Simulation summary

According to transition-state theory on rev-vdW-DF2//r2SCAN+rVV10, the reaction O-H* + Ru(tmm)(CO)3 → O-Ru(CO)3(tmm·H)* (Ru(tmm)(CO)3 = tricarbonyl(trimethylenemethane)ruthenium) on aminated monoclinic HfO₂(001) surface with 3.8 NH₂ and 3.8 OH groups per nm² (all in bridging sites) (1.06 nm² cell, gas at 10 Pa) (remark: this method missed its lab check on sticking probabilities; a lower path may exist; a lower, reacted state exists; crowded by its periodic images; the slab has a lower form; with estimated vibrations) has a log10 of the net turnover frequency in s⁻¹ at 150 °C, neglecting competing reactions of -24.4, a log10 of the net turnover frequency in s⁻¹ at 250 °C, neglecting competing reactions of -19.7, a log10 of the net turnover frequency in s⁻¹ at 350 °C, neglecting competing reactions of -16.5 and a log10 of the net turnover frequency in s⁻¹ at 450 °C, neglecting competing reactions of -14.1.